## α-AlF3 in R-3c, W on Al's site
DD-RSH-CAM results
d_min(W–F), q = -3: 1.98 Å
tungsten displacement from the lattice site in the -3 charge state: 0.74 Å